First-principles data

Crystal & Symmetry & System & Functional & Remark & ω_max(Γ) [cm^-1] & measured \\
\hline
cubic perovskite barium stannate & - & - & DFT-PBEsol & without LO-TO splitting & 617 & highest zone-centre phonon 723 cm⁻¹ (cubic perovskite, single crystal, LO3 mode, flux-grown, far-IR spectroscopy) \\
Nb2Ni & I4/mcm, #140 & (100) plane strained biaxially by +2.4% & MACE-MPA-0 (machine-learned potential) & without LO-TO splitting & 231 & - \\
BaLu2Ag3 & P4/mmm, #123 & - & PET-OMat-S (machine-learned potential) & without LO-TO splitting & 108 & - \\
Zr3Sn & Cmcm & on the lattice of Ti3Sn & DFT-r2SCAN & without LO-TO splitting & 278 & - \\
Hf2ScN & P63/mmc & on the lattice of Hf2InN & PET-OMat-S (machine-learned potential) & without LO-TO splitting & 491 & - \\
Ca2Ga3Ge & Cm, #8 & - & PET-OMAD-S (machine-learned potential) & without LO-TO splitting & 206 & - \\
Ba4Cu & Pm-3m, #221 & - & SG4 & without LO-TO splitting & 115 & - \\
Ag2Tl & Cm, #8 & - & DFT-PBEsol & without LO-TO splitting & 160 & - \\
SrPbC4N4S4 & C2, #5 & at the lattice parameters of BaPbC4N4S4 & DFT-PBEsol & without LO-TO splitting & 2030 & - \\
Cs2Na2Mg4SbAs3 & I4mm & -3.6% biaxial strain in the (001) plane, other dimensions held & DFT-PBEsol & without LO-TO splitting & 355 & - \\
Li2LaAgI6 & P-3m1, #164 & - & PET-MAD-S 1.6 (machine-learned potential) & without LO-TO splitting & 312 & - \\
ordered In0.4Al0.6Sb & I-4m2, #119 & - & DFT-PBEsol & without LO-TO splitting & 319 & - \\
Ba2TcH7 & Cm, #8 & [001], [010] shear strain component = +2.25% & DFT-HSE06 & without LO-TO splitting & 1953 & - \\
ordered Cd0.5Hg0.5S & P-4m2, #115 & 8 GPa & DFT-PBEsol & without LO-TO splitting & 325 & - \\
SrCaAu2Zn & Imm2, #44 & under uniaxial strain of +1% in the [001] direction & DFT-HSE06 & without LO-TO splitting & 150 & - \\
MnPt2Ga & Fm-3m & - & DFT-PBEsol & without LO-TO splitting & 218 & - \\
In3Al3N2As4 & P3m1, #156 & - & MACE-MPA-0 (machine-learned potential) & without LO-TO splitting & 656 & - \\
TiSe2Cl2 & P-1, #2 & - & HSE06+D3 & without LO-TO splitting & 372 & - \\
La6N4SO & C2/m, #12 & - & DFT-r2SCAN & without LO-TO splitting & 397 & - \\
MgFePt2 & P4/mmm, #123 & (001) plane strained biaxially by +1% & rVV10 & without LO-TO splitting & 289 & - \\
RbScS2 & P63/mmc & - & DFT-HSE06 & without LO-TO splitting & 376 & - \\
hafnium triselenide & P21/m, #11 & (001) plane strained biaxially by -1.5% & r2SCAN+D3(BJ) & without LO-TO splitting & 289 & unstrained HfSe3 (P21/m): highest zone-centre phonon 296 cm⁻¹ (Ag diatomic Se-Se stretch, Raman) \\
LiSnBr3 & P21/m, #11 & [100], [010] shear strain component = +1.12% & DFT-r2SCAN & without LO-TO splitting & 329 & - \\
nitrous oxide & Pnma, #62 & - & DFT (LDA) & without LO-TO splitting & 2364 & - \\